First-principles data

Na2SrCdBi2 (space group No. 26) was studied in r²SCAN, where its magnetic moment equals 0.00 μB per atom. Within HSE, Tl3AlF6 (space group Fm-3m) is found to have a high-frequency dielectric constant of 2.89, a lowest zone-center optical phonon frequency of -74 1/cm and a maximum phonon frequency ω_max at Γ (with NAC) of 611 1/cm.